Crystal	Symmetry	Case	Functional	Result	experimental value
stannite SnCdCu₂S₄	I4̄2m	-	r2SCANh	computed band gap E_g 0.98 eV	optical gap = 1.37 eV
BiAlMnSc₂	P1	-	r2SCAN+rVV10	crystal density 5.69 g/cm3; formation energy ΔE_cp relative to the most competing phases 154 meV per atom; atomization energy per atom 4.07 eV per atom; density of states at the Fermi energy 0.54 per eV per atom	-
Ni₄Fe₄N	I4/mmm	-	r2SCAN	computed band gap E_g 0.00 eV	-
LiBe₄H₂₄B₅	I4̄	-	r2SCAN	computed smallest direct gap 5.88 eV	-
Ba2PF	Cmcm	-	r2SCAN	enthalpy of formation -2.32 eV per atom	-
IrFe₂MnB₂	I4₁md	-	r2SCAN	shear elastic modulus 127 GPa; Young's modulus 321 GPa	-
lithiophilite (MnLiPO₄)	-	-	r2SCAN+U	enthalpy of formation -2.53 eV per atom	-
CuNbO₅C	P4mm	-	r2SCAN+rVV10	mean atomic volume 14.2 Å³ per atom	-
IrScH₆	R3̄m	-	r2SCAN	mass of H₂ liberated in step 1 per unit mass of starting material 1.24 %	-
InRhNi₂	F4̄3m	double counting: fixed, bands: r2scan, kelvin: 600	r2SCAN+DMFT at 600 K with a fixed double counting, paramagnetic	gap in the paramagnetic DMFT spectral function 0.0 eV	-
Pd₅C₃Bi	C2	-	r2SCAN	magnetic moment per atom 0.00 μB/atom	-
NO₂Cu₂F₅	C2/c	-	HSE06	computed smallest direct gap 3.55 eV	-